Calculated properties

- CoPd2Ni (space group Pmm2): PBEsol density of states within about 0.2 eV of the Fermi level 1.051 states/eV per atom, mean Fermi velocity 2.966 10⁵ m/s, spin polarisation near the Fermi level -72.44 %, largest spin moment on one atom 1.973 μB
- WGeSi (110) (space group #107), 4.6-Å-thick slab: PBE density of states within about 0.2 eV of the Fermi level 0.919 states/eV per atom